r2SCAN run on ScAl4As3Se3 (No. 25) finished: mean Sc–neighbor distance (4 nearest neighbors) = 2.624 Å